Simulation summary

ZrPtZnIn [F-43m] / WC / near-Fermi-level density of states (DOS, window half-width ≈ 0.2 eV): 0.421 states/eV per atom / mean magnitude of the group velocity on the Fermi surface: 5.554 10⁵ m/s
HfTaWMo [Pm], on the lattice of TiTaWMo / DFT (r2SCAN) / near-Fermi-level density of states (DOS, window half-width ≈ 0.2 eV): 0.865 states/eV per atom / mean magnitude of the group velocity on the Fermi surface: 4.825 10⁵ m/s / intraband plasma frequency ω_p (isotropic average): 6.733 eV / directionally averaged resistivity–mean free path product: 6.763 10⁻¹⁶ Ω m²
LiCu2BiS4 [I-42m], +1.5% biaxial strain in the (001) plane, other dimensions held / r2SCAN+SOC / near-Fermi-level density of states (DOS, window half-width ≈ 0.2 eV): 0.439 states/eV per atom / strain energy: 2.957 meV per atom / half-trace of the in-plane stress tensor (compression negative): 1.567 GPa
MgHg3O4 [I4/mmm] / DFT-LDA / near-Fermi-level density of states (DOS, window half-width ≈ 0.2 eV): 0.204 states/eV per atom
La4Ag3Zn [P4/mmm], at 4 GPa / hybrid DFT (HSE06) / near-Fermi-level density of states (DOS, window half-width ≈ 0.2 eV): 0.834 states/eV per atom
Al2Ir [Pmmm] / hybrid DFT (HSE06) / near-Fermi-level density of states (DOS, window half-width ≈ 0.2 eV): 0.224 states/eV per atom
CMo2 [P-3m1], +1.5% biaxial strain in the (10-10) plane, other dimensions held / DFT (r2SCAN) / near-Fermi-level density of states (DOS, window half-width ≈ 0.2 eV): 0.494 states/eV per atom / mean magnitude of the group velocity on the Fermi surface: 6.214 10⁵ m/s / strain energy: 11.65 meV per atom / half-trace of the in-plane stress tensor (compression negative): 9.502 GPa
SrCu2Al [P63/mmc] / DFT (r2SCAN) / near-Fermi-level density of states (DOS, window half-width ≈ 0.2 eV): 0.434 states/eV per atom
Zr3Nb3Ir2 [R32], on the lattice of Ti3Nb3Ir2 / hybrid DFT (HSE06) / near-Fermi-level density of states (DOS, window half-width ≈ 0.2 eV): 0.531 states/eV per atom
MgNi2Al [P4/mmm], +2.25% uniaxial strain along [110], other dimensions held / DFT (PBEsol) / near-Fermi-level density of states (DOS, window half-width ≈ 0.2 eV): 0.548 states/eV per atom / mean magnitude of the group velocity on the Fermi surface: 4.901 10⁵ m/s / strain energy: 4.275 meV per atom / uniaxial tensile stress (negative in compression): 4.783 GPa
Ta5Pt [C2/m], -0.75% biaxial strain in the (100) plane / DFT (r2SCAN) / near-Fermi-level density of states (DOS, window half-width ≈ 0.2 eV): 0.586 states/eV per atom / strain energy: 1.813 meV per atom / half-trace of the in-plane stress tensor (compression negative): -2.314 GPa
Ca4ZnIn [P4/mmm] / MS0 / near-Fermi-level density of states (DOS, window half-width ≈ 0.2 eV): 0.691 states/eV per atom
Y2IrNi3 [R-3m], on the lattice of Sc2IrNi3 / hybrid DFT (HSE06) / near-Fermi-level density of states (DOS, window half-width ≈ 0.2 eV): 0.641 states/eV per atom
Ti6AgTe2 [P-62m] / AM05 (remark: doubtful: the average over energy may be far from the value at the Fermi level itself, and can even change the other way) / near-Fermi-level density of states (DOS, window half-width ≈ 0.2 eV): 0.850 states/eV per atom
Mg6InAl [P4/mmm] / r2SCAN+SOC (remark: doubtful: the k-mesh, or the interpolation on it, may be too coarse) / near-Fermi-level density of states (DOS, window half-width ≈ 0.2 eV): 0.368 states/eV per atom
AlZrTa [Cmme] / DFT-LDA / near-Fermi-level density of states (DOS, window half-width ≈ 0.2 eV): 1.034 states/eV per atom
A15 Ta3Sn, -1.5% uniaxial strain along [111] / DFT (r2SCAN) / near-Fermi-level density of states (DOS, window half-width ≈ 0.2 eV): 1.061 states/eV per atom
Y2IrSi [Amm2], +2% uniaxial strain along [001], other dimensions held / mBEEF / near-Fermi-level density of states (DOS, window half-width ≈ 0.2 eV): 0.657 states/eV per atom / mean magnitude of the group velocity on the Fermi surface: 3.199 10⁵ m/s
Al2NP [P-4m2], -2.4% uniaxial strain along [100], other dimensions held / DFT-LDA (remark: doubtful: the average over energy may be far from the value at the Fermi level itself, and can even change the other way) / near-Fermi-level density of states (DOS, window half-width ≈ 0.2 eV): 0.126 states/eV per atom
BaAu2Ni [R-3m] / r2SCAN+rVV10+SOC / near-Fermi-level density of states (DOS, window half-width ≈ 0.2 eV): 0.646 states/eV per atom / mean magnitude of the group velocity on the Fermi surface: 4.152 10⁵ m/s
Ta2CrCo [Fm-3m], on the lattice of Ta2CrRu / GAM / near-Fermi-level density of states (DOS, window half-width ≈ 0.2 eV): 0.775 states/eV per atom / mean magnitude of the group velocity on the Fermi surface: 2.525 10⁵ m/s / spin polarization ratio near the Fermi energy: 33.80 % / maximum site-projected spin moment: 1.373 μB
ZnZrTa [Cmme] / WC / near-Fermi-level density of states (DOS, window half-width ≈ 0.2 eV): 0.884 states/eV per atom
NbNiCu2 [P4mm], on the lattice of MoNiCu2 / HISS / near-Fermi-level density of states (DOS, window half-width ≈ 0.2 eV): 0.415 states/eV per atom / mean magnitude of the group velocity on the Fermi surface: 5.597 10⁵ m/s
LaCuSn3 [I4mm] / hybrid DFT (HSE06) / near-Fermi-level density of states (DOS, window half-width ≈ 0.2 eV): 0.353 states/eV per atom
Zr2VGa3 [R-3m] / DFT (PBEsol) / near-Fermi-level density of states (DOS, window half-width ≈ 0.2 eV): 0.872 states/eV per atom / spin polarization ratio near the Fermi energy: -3.24 % / G_VRH: 82.90 GPa / polycrystalline Young's modulus (Hill): 206.5 GPa / elastic modulus C11: 230.4 GPa / elastic modulus C12: 75.69 GPa
NiAs-type scandium monotelluride, +1% uniaxial strain along [1-100] / DFT-LDA / near-Fermi-level density of states (DOS, window half-width ≈ 0.2 eV): 0.789 states/eV per atom / strain energy: 0.557 meV per atom / uniaxial tensile stress (negative in compression): 0.672 GPa
AuAsTe4 [C2/m], at 6 GPa / DFT (r2SCAN) / near-Fermi-level density of states (DOS, window half-width ≈ 0.2 eV): 0.428 states/eV per atom
SrSbAs [Cmcm] / MS-B86bl (remark: doubtful) / near-Fermi-level density of states (DOS, window half-width ≈ 0.2 eV): 0.275 states/eV per atom
TaPd [P4/mmm] / DFT-LDA / near-Fermi-level density of states (DOS, window half-width ≈ 0.2 eV): 0.715 states/eV per atom / mean magnitude of the group velocity on the Fermi surface: 5.358 10⁵ m/s
WPtNi2 [I-4m2] / vdW-DF3-opt2 / near-Fermi-level density of states (DOS, window half-width ≈ 0.2 eV): 0.676 states/eV per atom / mean magnitude of the group velocity on the Fermi surface: 3.111 10⁵ m/s
LaZnAl [Ima2] / optB88-vdW / near-Fermi-level density of states (DOS, window half-width ≈ 0.2 eV): 0.464 states/eV per atom
TaCuAl [P4/nmm] / r2SCAN+SOC / near-Fermi-level density of states (DOS, window half-width ≈ 0.2 eV): 0.496 states/eV per atom